Q: What does rev-vdW-DF2//r2SCAN+rVV10 give for the reaction Hf(MeCp)2Me(OMe) → C14H19HfO* + H* (by C-H scission; Hf(MeCp)2Me(OMe) = methoxo(methyl)bis(methylcyclopentadienyl)hafnium) at a full inhibitor layer of aniline (bound by aniline → C6H6N* + ½ H2; 1.9 per nm²), less one molecule per cell, on bare ruthenium(0001) (A = 1.57 nm² per cell) (remark: not checked against measurements; an unconfirmed saddle; other bonds change too)?
A: The ΔE_TS (vs. separated reactants) is -1.15 eV, the activation barrier relative to the adsorbed state is 0.25 eV and the increase in TS energy caused by the inhibitor, relative to the uninhibited surface, each at its best site is 0.58 eV.